{"compound": "SrCaNiZn", "space_group": "R3m", "system": "(11-20) surface, 8.3 Å film", "method": "DFT-HSE06", "remark": "doubtful", "N(E) within ~0.2 eV of EF [states/eV per atom]": 0.413}
{"compound": "(100) Al₅Ti surface", "space_group": "C2/m", "system": "d_slab = 11.7 Å", "method": "v2-sregTM", "N(E) within ~0.2 eV of EF [states/eV per atom]": 0.705}
{"compound": "Se", "system": "(001) film, about 11 Å thick, with Te for the outermost Se", "method": "HSE06+D3(BJ)", "remark": "doubtful: the cells may differ in a second way, such as a distortion that only some of them made, so their differences needn't come from the stated change", "N(E) within ~0.2 eV of EF [states/eV per atom]": 0.262}
{"compound": "(101) NiPt₂Y₃ surface", "space_group": "P4/mmm", "system": "d_slab = 13.0 Å", "method": "HISS", "N(E) within ~0.2 eV of EF [states/eV per atom]": 0.486}
{"compound": "Sc3Se", "space_group": "Cmcm", "system": "(001) surface, 8.5 Å film", "method": "r2SCAN+D3(BJ)-ATM+SOC", "N(E) within ~0.2 eV of EF [states/eV per atom]": 1.128}
{"compound": "(110) NiMoTi₂ surface", "space_group": "P4/mmm", "system": "d_slab = 8.7 Å", "method": "DFT (LDA)", "N(E) within ~0.2 eV of EF [states/eV per atom]": 1.120}
{"compound": "Ni₂TaP₂", "system": "film, in (112̄0) orientation,, roughly 15 angstroms thick, using the ordered phase's crystallographic axes, outermost nickel atoms replaced by ruthenium", "method": "DFT-HSE06", "N(E) within ~0.2 eV of EF [states/eV per atom]": 0.316}
{"compound": "BiInRh", "space_group": "F4̄3m", "method": "HSE12", "N(E) within ~0.2 eV of EF [states/eV per atom]": 0.328, "average electron speed at the Fermi level [10⁵ m/s]": 9.772}
{"compound": "(100) RhCoBaGe₂ surface", "space_group": "I4̄m2", "system": "d_slab = 4.1 Å", "method": "DFT (LDA)", "N(E) within ~0.2 eV of EF [states/eV per atom]": 0.714}
{"compound": "CuAu₃", "space_group": "I4/mmm", "method": "DFT-r2SCAN", "remark": "doubtful", "N(E) within ~0.2 eV of EF [states/eV per atom]": 0.242}
{"compound": "(001) ZnIrCa₄ surface", "space_group": "C2/c", "system": "d_slab = 5.5 Å", "method": "DFT-r2SCAN", "N(E) within ~0.2 eV of EF [states/eV per atom]": 0.807}
{"compound": "(101) YMg₅ surface", "space_group": "P4/mmm", "system": "d_slab = 13.3 Å", "method": "HISS", "N(E) within ~0.2 eV of EF [states/eV per atom]": 0.551}